Simulation summary

formula & space group & theory & theoretical lowest direct band-gap energy E_dir [eV] \\
\hline
WMoSe₃Te & C2/m & HSE06@PBE & 1.457 \\